F$_4$Hf$_2$SSe (P4/mmm), [001]–[110] shear strain: +3.6%
functional: GGA-PBE
mean nearest-neighbour distance: 2.178 angstrom
minimum distance from S to its nearest neighbors: 2.418 angstrom
maximum distance from S to its first-shell neighbors: 2.424 angstrom

H1 Mn2 N1 (R-3m, #166), keeping the Mn2NF lattice
functional: GGA-PBE
mean nearest-neighbour distance: 2.163 angstrom
avg. NN distance at the H site (6 neighbors): 2.286 angstrom

InO$_6$Sc$_3$ (Cm), same cell size and shape as InGa$_3$O$_6$
functional: GGA-PBE
mean nearest-neighbour distance: 1.965 angstrom
average Sc-site bond length (first coordination sphere): 2.000 angstrom

AlGa$_6$Sb$_7$ (R3m), under uniaxial strain of +2.4% in the [0001] direction, other dimensions fixed
functional: GGA-PBE
mean nearest-neighbour distance: 2.706 angstrom
minimum distance from Sb to its nearest neighbors: 2.706 angstrom
maximum distance from Sb to its first-shell neighbors: 2.743 angstrom

HfO$_4$Sn (Cmmm), biaxially strained by +3% in the (001) plane, cell otherwise fixed
functional: GGA-PBE
mean nearest-neighbour distance: 2.112 angstrom
minimum distance from O to its nearest neighbors: 2.101 angstrom
maximum distance from O to its first-shell neighbors: 2.177 angstrom

Ga2O3 (R-3c), on the lattice of Al2O3
functional: GGA-PBE
mean nearest-neighbour distance: 1.863 angstrom
avg. NN distance at the Ga site (6 neighbors): 1.936 angstrom

O$_6$PbSrZr$_2$ (Pmm2), same cell size and shape as BaPbZr$_2$O$_6$
functional: LDA
remark: doubtful
mean nearest-neighbour distance: 2.146 angstrom

C$_2$Ge$_2$HfSi$_3$ (P3m1), same cell size and shape as PbSi$_3$C$_2$Ge$_2$
functional: GGA-PBE
mean nearest-neighbour distance: 2.237 angstrom
avg. NN distance at the Hf site (10 neighbors): 3.109 angstrom

HfSi (Pnma), same cell size and shape as PtSi
functional: GGA-PBE
mean nearest-neighbour distance: 2.453 angstrom
avg. NN distance at the Hf site (10 neighbors): 2.799 angstrom

W5MoN6 (P3m1), +2.25% shear strain between [0001] and [1-100]
functional: GGA-PBEsol
mean nearest-neighbour distance: 1.986 angstrom
minimum distance from N to its nearest neighbors: 1.974 angstrom
maximum distance from N to its first-shell neighbors: 2.078 angstrom

Ba$_3$Nb$_2$O$_9$Sr (P6$_3$/mmc), biaxially strained by -2.25% in the (0001) plane, cell otherwise fixed
functional: r²SCAN
mean nearest-neighbour distance: 2.142 angstrom
minimum distance from Sr to its nearest neighbors: 2.390 angstrom
maximum distance from Sr to its first-shell neighbors: 2.390 angstrom

LiCuS2 (Pnnm), on the lattice of LiAgS2
functional: GGA-PBEsol
mean nearest-neighbour distance: 2.349 angstrom
avg. NN distance at the Cu site (4 neighbors): 2.260 angstrom

AsRu$_2$S (Pmm2), same cell size and shape as Ru$_2$PS
functional: LDA
mean nearest-neighbour distance: 2.334 angstrom
avg. NN distance at the As site (6 neighbors): 2.585 angstrom

GeO$_4$Ti (Pnc2), same cell size and shape as SnGeO$_4$
functional: r²SCAN
mean nearest-neighbour distance: 1.921 angstrom
avg. NN distance at the Ti site (6 neighbors): 2.018 angstrom

In$_2$Te$_3$, two-dimensional crystal, biaxially strained in plane by -1%
functional: GGA-PBEsol
mean nearest-neighbour distance: 2.895 angstrom
thickness d from the bottommost to the topmost atom: 7.059 angstrom
minimum distance from Te to its nearest neighbors: 2.845 angstrom
maximum distance from Te to its first-shell neighbors: 3.098 angstrom

PtCu2 (C2/m), +3% biaxial strain in the (001) plane, other dimensions held
functional: GGA-PBE
mean nearest-neighbour distance: 2.629 angstrom
minimum distance from Cu to its nearest neighbors: 2.620 angstrom
maximum distance from Cu to its first-shell neighbors: 2.821 angstrom

Nb$_2$Ru$_5$Ta$_3$ (P4/mmm), biaxially strained by -3% in the (110) plane, cell otherwise fixed
functional: GGA-PBEsol
mean nearest-neighbour distance: 2.628 angstrom
minimum distance from Ru to its nearest neighbors: 2.604 angstrom
maximum distance from Ru to its first-shell neighbors: 3.185 angstrom

Pb2ZrTiO6 (Amm2), +2% uniaxial strain along [100], other dimensions held
functional: GGA-PBEsol
mean nearest-neighbour distance: 2.036 angstrom
minimum distance from Pb to its nearest neighbors: 2.419 angstrom
maximum distance from Pb to its first-shell neighbors: 3.018 angstrom

D019 Fe$_3$Sn, biaxially strained by +1% in the (0001) plane, cell otherwise fixed
functional: GGA-PBE
mean nearest-neighbour distance: 2.548 angstrom
minimum distance from Sn to its nearest neighbors: 2.764 angstrom
maximum distance from Sn to its first-shell neighbors: 2.781 angstrom

HfMoC2 (R-3m), on the lattice of TiMoC2
functional: GGA-PBE
mean nearest-neighbour distance: 2.153 angstrom
avg. NN distance at the Hf site (6 neighbors): 2.206 angstrom

Al$_8$Cu$_2$NiTi (P422), biaxially strained by +2.4% in the (110) plane, cell otherwise fixed
functional: GGA-PBEsol
mean nearest-neighbour distance: 2.551 angstrom
minimum distance from Cu to its nearest neighbors: 2.532 angstrom
maximum distance from Cu to its first-shell neighbors: 2.655 angstrom

ZnHfO3 (R3c), +3% shear strain between [11-20] and [0001]
functional: GGA-PBEsol
mean nearest-neighbour distance: 1.999 angstrom
minimum distance from Zn to its nearest neighbors: 1.982 angstrom
maximum distance from Zn to its first-shell neighbors: 2.003 angstrom

C$_5$Hf$_3$Zr$_2$ (C2/m), under uniaxial strain of +1.6% in the [001] direction, other dimensions fixed
functional: GGA-PBE
mean nearest-neighbour distance: 2.340 angstrom
minimum distance from C to its nearest neighbors: 2.337 angstrom
maximum distance from C to its first-shell neighbors: 2.362 angstrom

BiCoCuSn (P3m1), same cell size and shape as AuCuSnBi
functional: GGA-PBE
mean nearest-neighbour distance: 2.680 angstrom
avg. NN distance at the Co site (8 neighbors): 2.776 angstrom

IrRu (P4/mmm), [001]–[110] shear strain: +1.5%
functional: GGA-PBEsol
mean nearest-neighbour distance: 2.666 angstrom
minimum distance from Ir to its nearest neighbors: 2.666 angstrom
maximum distance from Ir to its first-shell neighbors: 2.707 angstrom

SSe$_2$TeW$_2$ (Cm), [001]–[010] shear strain: +3.6%
functional: r2SCAN+D3(BJ)
mean nearest-neighbour distance: 2.494 angstrom
minimum distance from S to its nearest neighbors: 2.409 angstrom
maximum distance from S to its first-shell neighbors: 2.435 angstrom

GeSi$_6$Sn$_5$ (Cm), [010]–[001] shear strain: +6.75%
functional: GGA-PBEsol
mean nearest-neighbour distance: 2.461 angstrom
minimum distance from Sn to its nearest neighbors: 2.570 angstrom
maximum distance from Sn to its first-shell neighbors: 2.838 angstrom

AgCl$_6$Li$_5$ (P$\bar{3}$m1), under uniaxial strain of -4.5% in the [1$\bar{1}$00] direction, other dimensions fixed
functional: GGA-PBEsol
mean nearest-neighbour distance: 2.476 angstrom
minimum distance from Cl to its nearest neighbors: 2.455 angstrom
maximum distance from Cl to its first-shell neighbors: 2.709 angstrom

Mo$_4$S$_5$Se$_3$ (P3m1), biaxially strained by +2.4% in the (0001) plane, cell otherwise fixed
functional: PBE+D3(BJ)
mean nearest-neighbour distance: 2.451 angstrom
minimum distance from Se to its nearest neighbors: 2.535 angstrom
maximum distance from Se to its first-shell neighbors: 2.536 angstrom

LuCuSn (P63mc), +1.6% biaxial strain in the (10-10) plane, other dimensions held
functional: r²SCAN
mean nearest-neighbour distance: 2.741 angstrom
minimum distance from Sn to its nearest neighbors: 2.687 angstrom
maximum distance from Sn to its first-shell neighbors: 3.257 angstrom

C$_5$Si$_4$Sn (R3m), biaxially strained by +2.4% in the (10$\bar{1}$0) plane, cell otherwise fixed
functional: LDA
mean nearest-neighbour distance: 1.926 angstrom
minimum distance from C to its nearest neighbors: 1.870 angstrom
maximum distance from C to its first-shell neighbors: 2.069 angstrom

Fe$_2$MnPd$_3$ (P4/mmm), [001]–[100] shear strain: +3%
functional: GGA-PBE
mean nearest-neighbour distance: 2.662 angstrom
minimum distance from Mn to its nearest neighbors: 2.693 angstrom
maximum distance from Mn to its first-shell neighbors: 2.775 angstrom